crystal  space group  system  method  remark  result
ZB GaAs  -  iron atom occupying a gallium lattice site ($\mathrm{Fe_{Ga}}$), on 1 of 16 sublattice sites  PBE  doubtful: the moment doesn't fit the electron count, so bands are partly filled on this k-mesh  cell spin magnetic moment 3.889 μB; maximum atom-resolved spin moment 2.945 μB
w-BN  P63mc  S substituting for N, 1 in 18  r²SCAN  doubtful  cell spin magnetic moment 0.312 μB; maximum atom-resolved spin moment 0.018 μB
InGa2AlO6  R3  neutral Ga vacancy (site 1 of 2), 40-atom cell  WC  -  cell spin magnetic moment 3 μB; maximum atom-resolved spin moment 0.365 μB
CdHgSSe  P3m1, #156  neutral cadmium monovacancy ($\mathrm{V_{Cd}}$), simulation box of 36 atoms  r²SCAN  doubtful: the moment doesn't fit the electron count, so bands are partly filled on this k-mesh  cell spin magnetic moment 0.743 μB; maximum atom-resolved spin moment 0.112 μB
MnP$_{2}$GeSe$_{6}$  -  neutral antisite germanium on the phosphorus sublattice ($\mathrm{Ge_{P}}$) in a sheet, simulation box of 30 atoms  PBEsol  -  cell spin magnetic moment 14 μB; maximum atom-resolved spin moment 3.880 μB
Al$_{4}$Se$_{3}$S  P3m1, #156  zinc atom occupying an aluminum lattice site ($\mathrm{Zn_{Al}}$) (site 2 of 4), on 1 of 16 sublattice sites  PBE+D3(BJ)  doubtful: the moment doesn't fit the electron count, so bands are partly filled on this k-mesh  cell spin magnetic moment 0.555 μB; maximum atom-resolved spin moment 0.024 μB
CuPt-ordered Ga2PAs  R3m  Pb substituting for Ga (next to 3 As and 1 P), 1 in 14  PBE  doubtful  cell spin magnetic moment 0.144 μB; maximum atom-resolved spin moment 0.015 μB
Mg2PtO4  Imma  neutral Mg vacancy (4-fold site), 28-atom cell  LDA  doubtful: the moment doesn't fit the electron count, so bands are partly filled on this k-mesh  cell spin magnetic moment 1.152 μB; maximum atom-resolved spin moment 0.280 μB
MgZnGe2O6  R3  neutral Mg-on-Ge antisite (site 2 of 2), 40-atom cell  PBEsol+U  -  cell spin magnetic moment 2 μB; maximum atom-resolved spin moment 0.181 μB
In$_{4}$TeSe$_{2}$S  P3m1, #156  phosphorus atom occupying a sulfur lattice site ($\mathrm{P_{S}}$), on 1 of 4 sublattice sites  LDA  doubtful  cell spin magnetic moment 0.012 μB; maximum atom-resolved spin moment 0.001 μB
LiVO$_{3}$  R$\bar{3}$, #148  lead atom occupying a lithium lattice site ($\mathrm{Pb_{Li}}$), 25% Pb-doped  PBEsol  -  cell spin magnetic moment 1 μB; maximum atom-resolved spin moment 0.367 μB
BP  R3m, #160  oxygen atom occupying a phosphorus lattice site ($\mathrm{O_{P}}$), on 1 of 25 sublattice sites  PBEsol  doubtful: the moment doesn't fit the electron count, so bands are partly filled on this k-mesh  cell spin magnetic moment 0.769 μB; maximum atom-resolved spin moment 0.080 μB
cubic perovskite LiBaF$_{3}$  -  neutral fluorine self-interstitial ($\mathrm{F_{i}}$), simulation box of 40 atoms  LAK  -  cell spin magnetic moment 1 μB; maximum atom-resolved spin moment 0.449 μB
Ba$_{3}$ZrHf$_{2}$O$_{9}$  P4/mmm, #123  neutral barium monovacancy ($\mathrm{V_{Ba}}$) (site 1 of 2), simulation box of 30 atoms  r²SCAN  doubtful  cell spin magnetic moment 2 μB
Mg2SnSiN4  I-4  Ga substituting for Si, 1 in 4  PBEsol  -  cell spin magnetic moment 1 μB; maximum atom-resolved spin moment 0.104 μB
WMoS$_{4}$  -  vanadium atom occupying a molybdenum lattice site in a sheet, in-plane strain ε$_{xx}$ = ε$_{yy}$ = +2%, 25% V  PBEsol+U  doubtful: the moment doesn't fit the electron count, so bands are partly filled on this k-mesh  cell spin magnetic moment 0.859 μB; maximum atom-resolved spin moment 0.886 μB